Computed values

BeAlAsTe [R3m] by DFT-r2SCAN → calculated smallest valence-to-conduction band separation at the same k-point 2.51 eV
Ba2Ge4Te3Se7 [F-43m] by r2SCAN+rVV10 → ρ_calc 4.98 g/cm^3, signed distance to the hull of all other phases (positive above) 49 meV per atom, crystal binding energy relative to isolated atoms 3.70 eV/atom